Calculated properties

melt-quenched amorphous Ti0.38Si0.34Ge0.28O2 was studied in r2SCAN+rVV10 (remark: a learned potential made the glass), where its density equals 3.162 g/cm³, its Young's modulus equals 63.403 GPa, its mean coordination of the cations equals 4.328, its mean bond length equals 1.748 Å and its formation energy equals -2.712 eV/atom.

Within r²SCAN, amorphous Al80Sc12La8 oxide (remark: a learned potential made the glass) is found to have a static dielectric constant of 10.949.

melt-quenched amorphous Hf0.8Zr0.11Mg0.09OxNy (N/(N+O) = 0.35) was studied in r2SCAN+rVV10 (remark: a learned potential made the glass), where its electronic dielectric constant equals 5.42 and its static dielectric constant equals 25.4.

melt-quenched amorphous Si0.93Al0.07OxNy (N/(N+O) = 0.48) was studied in r2SCAN+rVV10 (remark: a learned potential made the glass), where its Cahill-Pohl minimum thermal conductivity at 300 K equals 1.4 W/(m K), its Cahill-Pohl minimum thermal conductivity at high temperature equals 1.9 W/(m K), its longitudinal speed of sound equals 8.20 km/s and its transverse speed of sound equals 4.76 km/s.

amorphous Ta77Ti16Nb7 oxide was studied in r2SCAN+rVV10 (remark: a learned potential made the glass; this method failed its lab check; its conductivities tend to be low), where its Allen-Feldman thermal conductivity at 300 K equals 0.725 W/(m K) and its thermal diffusivity at 300 K equals 0.324 mm²/s.

Within r²SCAN, a-Ti0.5Cu0.5 (remark: a learned potential made the glass; this method failed its lab check) is found to have a total thermal conductivity at 300 K of 4.74 W/(m K), an electronic thermal conductivity at 300 K of 3.93 W/(m K) and a vibrational thermal conductivity at 300 K of 0.81 W/(m K).

S incorporated on the O site (S_O) in melt-quenched amorphous La0.1818Hf0.1818O0.6364 was studied in HSE (remark: this method missed its lab check; a learned potential made the glass), where its standard deviation over sites of the vertical level above valence band (charge +1 to 0) equals 0.40 eV, its standard deviation over sites of the vertical level above valence band (charge 0 to +1) equals 0.33 eV and its standard deviation over sites of the vertical level above valence band (charge -1 to 0) equals 0.33 eV.

amorphous Ge38Sb6Te29Se27 was studied in r2SCAN+rVV10 (remark: a learned potential made the glass; this method failed its lab check; its conductivities tend to be low), where its Allen-Feldman thermal conductivity (100 K) equals 0.148 W/(m K), its Allen-Feldman thermal conductivity (150 K) equals 0.156 W/(m K), its Allen-Feldman thermal conductivity (200 K) equals 0.159 W/(m K), its Allen-Feldman thermal conductivity (250 K) equals 0.160 W/(m K), its Allen-Feldman thermal conductivity (400 K) equals 0.162 W/(m K) and its Allen-Feldman thermal conductivity (500 K) equals 0.163 W/(m K).

melt-quenched amorphous Al0.72Si0.28O1.64 was studied in r2SCAN+rVV10 (remark: a learned potential made the glass), where its Cahill-Pohl minimum thermal conductivity at 300 K equals 1.3 W/(m K), its Cahill-Pohl minimum thermal conductivity at high temperature equals 1.7 W/(m K), its longitudinal speed of sound equals 7.36 km/s and its transverse speed of sound equals 4.16 km/s.

Within HSE, interstitial Cu (Cu_i) in melt-quenched amorphous In0.4O0.6 (average over sites) (remark: this method failed its lab check; a learned potential made the glass) is found to have a transition level above valence band (+3/+2) of 0.57 eV and a transition level below conduction band (+3/+2) of 1.55 eV.

Within r2SCAN+rVV10, amorphous C72H28 at 2.044 g/cm³ (remark: a learned potential made the glass; this method failed its lab check; its conductivities tend to be low) is found to have a Allen-Feldman thermal conductivity (600 K) of 1.89 W/(m K).

Within r²SCAN, a-B20Co31Mn35P14 (remark: a learned potential made the glass) is found to have a density of 6.686 g/cm³ and a formation energy of -0.193 eV/atom.

melt-quenched amorphous Ga27Se14Te59 was studied in r²SCAN (remark: a learned potential made the glass), where its static dielectric constant equals 21.262.

melt-quenched amorphous Zr0.5Bi0.4Nb0.1O1.85 was studied in r2SCAN+rVV10 (remark: a learned potential made the glass), where its harmonic heat capacity (100 K) equals 0.152 J/(g K), its harmonic heat capacity (150 K) equals 0.220 J/(g K), its harmonic heat capacity (200 K) equals 0.271 J/(g K), its harmonic heat capacity (250 K) equals 0.308 J/(g K), its harmonic heat capacity (300 K) equals 0.334 J/(g K) and its harmonic heat capacity (400 K) equals 0.366 J/(g K).

melt-quenched amorphous Al0.51Si0.21Li0.16Zn0.12O1.385 was studied in r²SCAN (remark: a learned potential made the glass), where its static dielectric constant equals 7.378.

amorphous Ge63Ta32Ti5 oxide was studied in r2SCAN with HSE06's shift (remark: a learned potential made the glass), where its computed Tauc gap equals 5.014 eV and its refractive index at 633 nm equals 1.825.